Simulation summary

Randomly placed Rh atoms on Ru sites in RuAl (Pm-3m) (25.0 per 100 lattice sites, or 50% of the Ru sites) was studied in DFT (PBEsol), where its density of states at the Fermi level equals 0.41 states/(eV atom).